surface reaction MoO2Cl2_ads → MoO2Cl_ads + Cl_ads on Mo(110) with 7.1 × 10¹⁴ cm⁻² of preadsorbed CO, A = 1.12 nm² | optB88-vdW//rev-vdW-DF2 (remark: the same calculation in rev-vdW-DF2 missed its lab check on clean surfaces' barriers) | apparent activation barrier, referenced to the gas-phase reactant: -3.75 eV | change in apparent activation energy relative to the clean surface, both measured from the gas phase: 0.72 eV
HBr adsorbed on F-bearing α-quartz SiO2(0001) (9.7 F per nm²), molecular adsorption, coverage 0.70 nm⁻² | r2SCAN+rVV10 (remark: not checked against measurements) | E_slab+ads − E_slab − E_ads,free: -0.20 eV